{"compound": "MgLiH3", "space_group": "R-3, rhombohedral", "system": "Cd on the Li site, site fraction 1/8", "method": "r2SCAN+rVV10", "theoretical width of the largest electronic gap close to EF [eV]": 3.146, "theoretical energy gap between occupied and unoccupied states [eV]": 0.000}
{"compound": "MoTi2Sb", "space_group": "P4/mmm, tetragonal", "system": "(110) slab, 12.0-Å-thick slab", "method": "r2SCAN+SOC", "DOS near EF (about ±0.2 eV) [states/eV per atom]": 0.818}